crystal	system	functional	remark	log10 of the relative uptake rate on Ru(0001) versus SiOCH at 150 °C	log10 of the relative uptake rate on Ru(0001) versus SiOCH at 250 °C	log10 of the relative uptake rate on Ru(0001) versus SiOCH at 350 °C
bare Ru(0001) versus methylated amorphous SiO2 (a model of SiOCH), with 2.8 Si-CH3 and 1.4 OH per nm²	initial uptake of dicarbonyl(cyclopentadienyl)(ethyl)ruthenium with no inhibitor, precursor at 10 Pa	transition-state theory on optB88-vdW//r2SCAN+rVV10 (no better than guessing on published processes)	r2SCAN+rVV10 missed its lab check on sticking probabilities; first steps on ideal surfaces, not a film's selectivity; one patch of a glass that a learned potential made; the slab may have a lower form; this approach missed its lab check on selectivity; uptake on Ru(0001) may be too high	11.5	9.4	8.1